First-principles data

formula  symmetry  case  functional  remark  migration barrier for O by vacancies along the easiest path [eV]
Sr₃La₃Zn₂RuO₁₂  No. 8  -  r2SCAN (on a learned potential's structures, which DFT didn't relax again where its forces were small, with any size correction from that potential's own relaxations)  here with no correction for the supercell's size  0.76
spinel ZnFe₂O₄  No. 227  ion: O, by: vacancy, directions: 1  r2SCAN+U (on a learned potential's structures, which DFT didn't relax again where its forces were small, with any size correction from that potential's own relaxations)  -  1.14
Ti₂SnO₆  No. 141  ion: O, by: vacancy, directions: 1  r2SCAN+U (on a learned potential's structures, which DFT didn't relax again where its forces were small, with any size correction from that potential's own relaxations)  here with no correction for the supercell's size  0.18
rock-salt CaO  No. 225  -  r2SCAN (on a learned potential's structures, which DFT didn't relax again where its forces were small, with any size correction from that potential's own relaxations)  -  1.94
gamma-CuMoO4  P-1  -  r2SCAN+U (on a learned potential's structures, which DFT didn't relax again where its forces were small, with any size correction from that potential's own relaxations)  here with no correction for the supercell's size  1.53
Sc6MoO12  R-3  ion: O, by: vacancy, directions: 1  r2SCAN (on a learned potential's structures, which DFT didn't relax again where its forces were small, with any size correction from that potential's own relaxations)  -  0.90
CaLaSnSbO₇  No. 74  ion: O, by: vacancy, directions: 1  r2SCAN (on a learned potential's structures, which DFT didn't relax again where its forces were small, with any size correction from that potential's own relaxations)  here with no correction for the supercell's size  1.36
NiAl₂O₄  No. 74  ion: O, by: vacancy, directions: 1  r2SCAN+U (on a learned potential's structures, which DFT didn't relax again where its forces were small, with any size correction from that potential's own relaxations)  here with no correction for the supercell's size  1.54
Al₃RhO₆  No. 146  ion: O, by: vacancy, directions: 1  r2SCAN (on a learned potential's structures, which DFT didn't relax again where its forces were small, with any size correction from that potential's own relaxations)  -  1.60
Mg₄FeO₅  No. 87  ion: O, by: vacancy, directions: 1  r2SCAN+U (on a learned potential's structures, which DFT didn't relax again where its forces were small, with any size correction from that potential's own relaxations)  here with no correction for the supercell's size  2.49
KAg₂SbO₄  No. 91  ion: O, by: vacancy, directions: 1  r2SCAN (on a learned potential's structures, which DFT didn't relax again where its forces were small, with any size correction from that potential's own relaxations)  here with no correction for the supercell's size  0.62
double perovskite Ba₂NiMoO₆  -  ion: O, by: vacancy, directions: 1  r2SCAN+U (on a learned potential's structures, which DFT didn't relax again where its forces were small, with any size correction from that potential's own relaxations)  -  1.48